Simulation summary

When MoOCl3 adsorbed on Mo(110) precovered with 10.7 O per nm² (1.12 nm² cell) is calculated with r²SCAN+rVV10//rev-vdW-DF2 (remark: the same calculation in rev-vdW-DF2 missed its lab check on clean surfaces; the layer rearranges into a higher form than its reference, and a lower one may exist; an adsorbed state may be short-lived; it may split as it lands; a ligand has nearly left the adsorbed molecule; the layer has a lower arrangement that the search missed), the binding energy to the surface (negative if bound) is -3.55 eV and the ΔΔE_ads vs. clean surface (positive = weaker binding) is 2.27 eV.
When the reaction acac* → CH3C(O)CHC(CH2)O* + H* on Ir(100) (acac: acetylacetonate) is calculated with rev-vdW-DF2, the d(C–H) at the transition state for the bond being cleaved is 1.34 Å, the ν_imag of the transition state (magnitude, slab frozen) is 495 1/cm, the Bader charge on the adsorbate in the transition state (net) is -0.83 e and the ZPE correction to the forward barrier is -0.12 eV.
We ran RPBE ΔSCF on r²SCAN+rVV10 geometries on a surface Ta atom (bonded to 5 N, and to Cl of the adsorbate; 0.7 Å below the adsorbate-free surface's top heavy atom; one of 2 alike) beside intact adsorbed ZrCl4 on bare cubic TaN(100), distorted (coverage 0.65 per nm²) (remark: its lab check passed, but had no case like this; the thin slab distorts; the surface is metastable, as it has a lower form; the slab is probably too thin, so it may be 0.4 eV off; its calibration, in a metal, may not carry over) and found that its EB(Ta 4f7/2) (EF = 0, calibrated to one experimental line) is 23.94 eV.
We ran PBEsol ΔSCF on r²SCAN+rVV10 geometries on a surface Zr atom (bonded to 5 O, and to O of the adsorbate; 1.1 Å below the adsorbate-free surface's top heavy atom) beside intact adsorbed CF3COOH on bare monoclinic ZrO2(-111) (coverage 0.75 per nm²) (remark: its lab check passed, but had no case like this; at best metastable, as a reacted form is lower; a bond of the surface opens; less sure for a transition metal in a compound) and found that its Zr 3d5/2 CLS relative to the substrate component is -0.06 eV.
We ran HSE06 on the hydrogen–oxygen-vacancy complex in the vicinity of the Ge(001)–Al2O3 interface (0.4 Å into amorphous Al2O3 from interface 1, the upper Ge(001) face against Al2O3) (remark: one site in one model; includes a wider rearrangement of the stack; not checked against measurements) and found that its defect passivation energy with chemical potentials set by H2 molecules (Fermi energy at Ge midgap, negative if exothermic) is -0.92 eV.
We ran r²SCAN+rVV10 on polar orthorhombic (Pca21) Hf0.25Zr0.75O2 with Al on 6.25% of the cation sites and compensating vacancies on 1.56% of the O sites (stress-free, one quasi-random Zr23Hf7Al2O63 cell) and found that its direction-averaged clamped-strain static permittivity is 27.5, its static dielectric tensor component ε11 at fixed strain, with 1 along the long axis a is 20.5, its static dielectric tensor component ε22 at constant strain is 27.2 and its εcc(0) at fixed strain, c being the polar axis is 34.9.
We ran optB88-vdW//rev-vdW-DF2 on the reaction Ti(N(CH3)2)3Cp(g) + 4 SiH2I2(g) → TiSi2(s) + CpH(g) + 2 SiI4(g) + 3 CH3NCH2(g) + 5 H2(g) (remark: this method missed its lab check, putting depositions too far uphill) and found that its electronic energy of reaction is 4.37 eV, its thermodynamic driving force as ΔG of reaction at 200 °C, each gas at 1 bar is 0.25 eV, its thermodynamic driving force as ΔG of reaction at 300 °C, each gas at 1 bar is -0.48 eV and its thermodynamic driving force as ΔG of reaction at 400 °C, each gas at 1 bar is -1.22 eV.
We ran PBEsol ΔSCF on r²SCAN+rVV10 geometries on a Sn atom (bonded to 4 N) of intact adsorbed Sn(NMe2)4 on bare Ge(100) in the p(2×2) buckled-dimer reconstruction (coverage = 0.78/nm2) (remark: its lab check passed, but had no case like this; its calibration, in a metal, may not carry over; at best metastable, as a reacted form is lower; less sure, as electrons probably drifted into a level that the hole pulls down) and found that its Sn 3d5/2 core-level binding energy (CLBE, from the surface's pre-adsorption vacuum level, aligned to one measured peak) is 490.72 eV.